Simulation summary

hydroxylated m-HfO2(-111) with terminal and bridging OH coverages of 2.3 and 2.3 nm⁻², Se atom (bonded to 2 H, and to Hf of the surface) of intact adsorbed H2Se, 0.76 nm⁻² coverage / HSE06 ΔSCF on r2SCAN+rVV10 geometries (remark: its lab check passed, but had no case like this; its calibration, in a metal, may not carry over; at best metastable, as a reacted form is lower) / Se 3d5/2 core ionization energy (relative to the vacuum level of the surface with no adsorbate, calibrated using one experimental peak) 61.62 eV